Simulation summary

| crystal | space group | functional | remark | mixing enthalpy with respect to Pm3̄m Cs₃TeF and Pm3̄m Cs₃SF [meV atom⁻¹] |
|---|---|---|---|---|
| Cs6TeSF2 | Fm-3m | PBEsol | doubtful: the cell and its end members may not have kept one structure | 5.579 |